Simulation summary

Experimentally, S2Zr (phase not stated) has a band gap of 1.68 eV (single crystal, 298 K, indirect, E perpendicular to c, optical transmission). Within HSE06, S2Zr (Fd-3m, No. 227) is found to have a calculated band gap of 1.24 eV.

The (110) surface of ScZrRuFe (F-43m) (8.9 Å film) was studied in HSE03, where its calculated band gap equals 0.00 eV.

Within HSEsol, a CaHgI2(11-20) slab (R-3m, No. 166) (11.0 Å film) is found to have a calculated band gap of 3.88 eV.

The (010) surface of Ga3PAs2 (Cc) (11.8 Å film) was studied in HSE06, where its calculated band gap equals 1.60 eV.

Within optB88-vdW, GeSe4Sn3 (P4/mmm, No. 123) is found to have a calculated band gap of 0.00 eV.

Within r²SCAN, an AuCu2Sn3(10-10) slab (P-3m1, No. 164) (10.9 Å film) is found to have a calculated band gap of 0.00 eV.

Within HISS, an Ag4Zr(001) slab (Immm, No. 71) (21.8 Å film) is found to have a calculated band gap of 0.00 eV.

Cl6HgPt (C2/m, No. 12) was studied in HSE06+D3, where its calculated band gap equals 2.57 eV.

In the lab, bulk LiCl (NaCl structure, Fm-3m) shows a band gap of 9.4 eV. Within LDA, the (110) surface of LiCl (F-43m) (7.7 Å film) is found to have a calculated band gap of 5.76 eV.

an Al2Cu4Zn3(10-10) slab (P-3m1, No. 164) (3.6 Å film) was studied in PBEsol, where its calculated band gap equals 0.00 eV.

Ir2La2Ni (Immm, No. 71) was studied in HSE06, where its calculated band gap equals 0.00 eV.

Mg2HgSe2Te (Cmc21) was studied in DD-RSH-CAM, where its calculated band gap equals 2.46 eV.